D019 Ti3In, silver dopant on an indium site (AgIn), 1-in-6 replacement by DFT-PBEsol => a-axis length 5.805 Å, unit-cell edge length c 4.741 Å, mean distance between the dopant and its 12 nearest neighbours 2.898 Å, change in average atomic volume -0.815 %
CdCl2-type CoCl2 by DFT (LDA) => largest on-site spin moment 2.463 μ_B; vs experimental value: ordered moment 3.1 μB (rhombohedral, for Co, neutron diffraction)
TiNbCo6 (space group P4/mmm) by DFT-r2SCAN => mean density of states in a window of roughly ±0.4 eV centred on EF 0.937 states/eV per atom
Al4Se3S (space group P3m1) by PBE+D3(BJ) => a-axis length 3.686 Å, unit-cell edge length c 16.15 Å
(10-10)-oriented MnPdTe2 surface (space group P-3m1), 7.1 Å thin film by DFT-PBEsol => average nearest-neighbor distance ⟨dNN⟩ 2.722 Å, z_max − z_min of the slab's atomic positions 5.892 Å, minimum interatomic distance 2.712 Å
Sb4SeTe5 (space group Cm), (010) surface, 4.2 Å film by DFT-PBE => E_vac − E_CBM 3.5 eV
rock-salt NbC (space group Fm-3m), (001) surface, 9.0 Å film by DFT-PBE => work function Φ 3.6 eV; vs experimental value: NbC (Fm-3m): work function 4.02 eV (298 K)
LuGa3 (space group Pm-3m), Ta substituting for Lu, 12.5% Ta by rSCAN (remark: doubtful: the k-mesh, or the interpolation on it, may be too coarse) => mean density of states in a window of roughly ±0.4 eV centred on EF 0.280 states/eV per atom
TaMo2SnSe3S5 (space group P3m1) by DFT-PBE => mean density of states in a window of roughly ±0.4 eV centred on EF 0.328 states/eV per atom
Hf2Zr3NbN6 (space group P2/m), sulfur dopant on a nitrogen site (SN) (next to 1 Hf, 1 Nb and 4 Zr), 1-in-12 replacement by RPBE (remark: doubtful: it includes the strain energy of another functional's geometry) => energy of substitution 2.2 eV
Ag6AlBi (space group Pmm2), Zn substituting for Al, 1 in 4 by DFT-PBE => energy of substitution 0.1 eV
(110)-oriented YScInN3 surface (space group I4mm), 9.4 Å thin film by DFT (LDA) => E_vac − E_CBM 3.2 eV
Sc2AlGaN4 (space group Cm) by GW (G0W0 from PBE) => calculated bandgap 2.2 eV
(110)-oriented Ge surface (space group Ia-3), film thickness: 5.0 Å, termination: H by DFT-PBE => centre-to-centre vertical distance between the film's highest and lowest atoms other than hydrogen 4.773 Å, minimum pair distance r_min (H atoms omitted) 2.434 Å
Zr2Se3S (space group Cm) by PBE0@PBE (remark: doubtful: the step to a band edge, which was taken from another method's bands, may not hold here) => calculated bandgap 1.6 eV
HfSnSeSTe2, sheet by DFT-PBE => ΔHf -0.6 eV per atom
ZrSiTe (space group P4/nmm), sheet, 2 monolayers by HSE03 => calculated bandgap 0.0 eV
Hf3SeS5 (space group P31m) by MS2 (remark: doubtful: it includes the strain energy of another functional's geometry) => ΔHf -1.6 eV per atom
(010)-oriented PdNiSi2 surface (space group P21/m), 5.1 Å thin film by DFT-PBE => average nearest-neighbor distance ⟨dNN⟩ 2.289 Å, z_max − z_min of the slab's atomic positions 3.376 Å, minimum interatomic distance 2.228 Å
IrPtSi2 (space group Pmn21) by DFT-PBEsol => atomic volume 14 Å³/atom
baddeleyite-type TiO2 (space group P21/c), hafnium dopant on a titanium site (HfTi), 1-in-8 replacement by PBE0 => calculated widest band gap in the vicinity of the Fermi level 4.623 eV, calculated energy gap between occupied and unoccupied states 4.623 eV; vs experimental value: TiO2 (TiO2(B)): band gap 3.0 eV (n-type)
(11-20)-oriented CdZnO2 surface (space group R3m), 6.9 Å thin film by SCAN => calculated Eg (direct) 1.119 eV
(110)-oriented tetragonal SiS2 surface, 14.0 Å thin film by DFT-PBE => surface formation energy 0.6 J/m²
BAs (space group Fmm2), sheet, layer number N = 1 by DFT-HSE06 => E_vac − E_CBM 4.0 eV